DFT results

Compound; Space group; System; Method; Remark; Result
YGaI4; C2/m, no. 12; -; rVV10; -; volume per atom 40.2 A^3/atom
Ca2YCu2; P4/mbm, no. 127; Mn_Cu, on 1 of 12 sublattice sites; PBEsol; doubtful; total magnetic moment per cell 2.768 μ_B